Simulation summary

At the GGA-PBEsol level, cubic RbGaO₂ (space group Fd-3m) ((001) in-plane biaxial strain of +1%) (remark: doubtful) shows a strain normal to the (001) plane of -1.688 %.
According to GGA-PBEsol, orthorhombic Rb₂Pd₃Se₄ (space group Fddd) ((001) in-plane biaxial strain of -0.75%) has a strain normal to the (001) plane of 0.694 %.
According to GGA-PBE, tetragonal Ca₂Cu₆P₅ (space group I4/mmm) ((001) in-plane biaxial strain of -2%) (remark: doubtful) has a strain normal to the (001) plane of 1.873 %.
According to GGA-PBEsol, tetragonal YNi₂Si₂ (space group I4/mmm) ((001) in-plane biaxial strain of +1.5%) has a strain normal to the (001) plane of -1.317 %.